Simulation summary

crystal  symmetry  case  method  remark  isotropic ⁹¹Zr HFCC [MHz]
monoclinic ZrO2  P21/c  Mg on Zr's site, charge -1, spin 1/2, about C1 symmetry, nucleus: Zr with 7 O at 2.03 to 2.25 Å, 2.2 Å from the atom with the most spin  r²SCAN on HSE06 geometries  this charge is never the stable one; the isotropic part is numerically unsure by about 3 MHz; the isotropic part lacks core polarization; in a test radical the isotropic part was over 25% off the all-electron value  11.0